NbCo4B2 in Cmmm, spin polarisation off | DFT-HSE06 | computed band gap 0.00 eV
CaRh3Ge2 in P6/mmm | DFT-HSE06 | computed band gap 0.00 eV